| Crystal | System | Functional | Remark | Result |
|---|---|---|---|---|
| (11-20)-oriented α-AlF3 | top Al atom (originally bonded to 5 F) carrying 2 H (the surface has 2 F fewer), 1.39 nm² cell | r2SCAN+rVV10 | - | QTAIM charge of the Al atom 2.50 e; overall QTAIM (Bader) charge of the ligands -1.49 e; outward movement of the Al atom 0.07 Å; shortest Al–surface bond length 1.78 Å; remaining surface coordination of the Al atom, ligands excluded 3 |
| amorphous form of InGaZnO4 | Zn atom (bonded to 4 O; 3.74 Å from the defect) at an O vacancy holding two H (charge +2; as one H on metal and a hydroxyl; the missing O was bonded to 2 Ga and 1 Zn; nearest metals Ga at 2.0 Å, Zn at 2.1 Å, Ga at 2.5 Å, Ga at 3.1 Å and In at 3.4 Å) | HSE06 on r2SCAN geometries | such values missed their lab check; a learned potential made the glass | ⁶⁷Zn quadrupole coupling C_Q (eQV_zz/h) -24.5 MHz |